DFT results

Within DFT (r2SCAN), a Va<sub>W</sub><sup>0</sup> center (site 1 of 2) in C5 Si2 Ti1 W2 (space group No. 156) (periodic cell with 40 atoms) is found to have a density of states within about 0.4 eV of the Fermi energy of 0.336 states/eV per atom.

A neutral Si vacancy (5-fold site) in CeOsSi3 (space group I4mm) (25-atom cell) was studied in DFT (r2SCAN), where its density of states within about 0.4 eV of the Fermi energy equals 1.376 states/eV per atom.